Computed values

bare amorphous InGaZnO4, surface O atom (bonded to Ga and In, and to In of the adsorbate; 0.8 Å below the adsorbate-free surface's top heavy atom; one of 2 alike) beside reacted InEt3 (split into C4H10In (on O) and C2H5 (on In)), coverage 0.86 per nm²; r2SCAN+rVV10 (remark: one small patch, and a learned potential made the glass; other products may be lower); internuclear distance of the oxygen-gallium bond 1.82 Å; internuclear distance of the oxygen-indium bond 2.12 Å; O(surface)-In(adsorbate) bond distance 2.20 Å